* gas-phase reaction Rh(EtCp)(cod) + H2 → RhH(cod) + EtCpH, cod: 1,5-cyclooctadiene: PBE0-D3(BJ) (remark: not checked against measurements) ΔH_rxn at 298 K 205.5 kJ/mol, entropy of reaction at 298 K and 1 bar 84 J/(mol K)
* gas-phase addition Mo((CH3)3CN)2(N(CH3)2)2 + H2 → MoH((CH3)3CNH)((CH3)3CN)(N(CH3)2)2: ωB97M-V//ωB97X-D3(BJ) (remark: not checked against measurements) ΔrH(298 K) 24.6 kJ/mol, free enthalpy of reaction ΔrG at 100 °C and 1 bar 80.9 kJ/mol, free enthalpy of reaction ΔrG at 200 °C and 1 bar 95.4 kJ/mol, free enthalpy of reaction ΔrG at 300 °C and 1 bar 110.0 kJ/mol, free enthalpy of reaction ΔrG at 400 °C and 1 bar 124.5 kJ/mol
* gas-phase reaction RhCl(PF3)2 → Rh(PF3)2 + Cl: ωB97M(2)//PBE0-D3(BJ) (remark: not checked against measurements) ΔrH(298 K) 370.7 kJ/mol
* gas-phase reaction AlH2(NiPr2) → AlH3 + iPrN=CMe2: ωB97M(2)//PBE0-D3(BJ) (remark: not checked against measurements) ΔH_rxn at 298 K 160.0 kJ/mol
* gas-phase reaction Si(CH3)2(N(CH3)2)2 + SiH3OH → Si(CH3)2(OSiH3)(N(CH3)2) + HN(CH3)2, second reactant: a molecular model of a lone silanol, in its smallest model; surface modeled: silica: PBE0-D3(BJ)//ωB97X-D3(BJ) (remark: not checked against measurements) ΔrH(298 K) -64.1 kJ/mol
* gas-phase reaction Al(N(CH3)2)2(acac) → Al(CH3C(O)CHC(CH2)O)(N(CH3)2) + HN(CH3)2, acac: acetylacetonate: CCSD(T)//PBE0-D3(BJ) (remark: not checked against measurements) ΔrH(298 K) 166.4 kJ/mol
* gas-phase reaction RuO4 + HOSiH2OSiH2OH → RuO3(OSiH2OSiH2OH)(OH), second reactant: a molecular model of a pair of neighbouring silanols; surface modeled: silica: r2SCAN-D4//ωB97X-D3(BJ) (ωB97X-V for some structures) (remark: not checked against measurements; the new group bends back onto the metal, which a surface may not allow; a species has a lower, rearranged form) ΔrH(298 K) 68.3 kJ/mol
* gas-phase ligand exchange AlH(CH3)2 + AlH(CH3)2 → AlH2(CH3) + Al(CH3)3: CCSD(T)//ωB97X-D3(BJ) (remark: not checked against measurements) ΔrH(298 K) 0.1 kJ/mol
* vapor-phase conversion of TaCl5 and Al(C2H5)3 into Ta(C2H5)Cl4 and Al(C2H5)2Cl by exchange of ligands: CCSD(T)//ωB97X-D3(BJ) (remark: not checked against measurements) ΔrH(298 K) -60.9 kJ/mol
* protonolysis reaction SiCl(CH3)3(g) + HI(g) → SiI(CH3)3(g) + HCl(g): r2SCAN-D4//ωB97X-D3(BJ) ΔrH(298 K) 17.5 kJ/mol
* gas-phase reaction MoOF3 → MoF3 + O: optB88-vdW//PBE0-D3(BJ) (remark: not checked against measurements) ΔrH(298 K) 650.0 kJ/mol
* vapor-phase conversion of SiBr4 and AlCl3 into SiBr3Cl and AlBrCl2 by exchange of ligands: CCSD(T)//ωB97X-D3(BJ) (remark: not checked against measurements) ΔrH(298 K) -4.0 kJ/mol
* gas-phase reaction SiBr(CH3)3 → Si(CH2)(CH3)2 + HBr: PBE0-D3(BJ) (remark: not checked against measurements) ΔrH(298 K) 327.6 kJ/mol, entropy of reaction at 298 K and 1 bar 150 J/(mol K)
* gas-phase reaction SiH2F2 → SiHF + HF: r2SCAN-D4//PBE0-D3(BJ) (remark: not checked against measurements) ΔrH(298 K) 361.5 kJ/mol
* gas-phase conversion of SiH2I2 to SiH3SiHI2 via silylation by SiH4 with release of H2: ωB97M-V//ωB97X-D3(BJ) (remark: not checked against measurements) ΔrH(298 K) 9.3 kJ/mol, free enthalpy of reaction ΔrG at 100 °C and 1 bar 14.0 kJ/mol, free enthalpy of reaction ΔrG at 200 °C and 1 bar 15.1 kJ/mol, free enthalpy of reaction ΔrG at 300 °C and 1 bar 16.0 kJ/mol, free enthalpy of reaction ΔrG at 400 °C and 1 bar 16.6 kJ/mol
* the gas-phase reaction Al(iPr-amd)(CH3)2 → Al(CH3CH(CH3)NC(CH3)NCHCH3)(CH3)2 + CH3, iPr-amd: N,N'-diisopropylacetamidinate: rev-vdW-DF2//PBE0-D3(BJ) (remark: not checked against measurements) ΔrH(298 K) 301.0 kJ/mol